{"formula": "Zn grain-boundary diffusion in the Σ = 11 (113)[11̄0] symmetric tilt GB of FCC Ir", "xc": "PBEsol", "remark": "the same calculation in r2SCAN missed its lab check", "vacancy-mediated migration barrier of substitutional Zn on Ir sites along [11̄0], as an Zn–vacancy pair [eV]": 1.44, "vacancy-mediated migration barrier of substitutional Zn on Ir sites along [332̄], as an Zn–vacancy pair [eV]": 2.63}